## LaMo2Sn2C (P4/mmm)
HSE12s results
K0: 151 GPa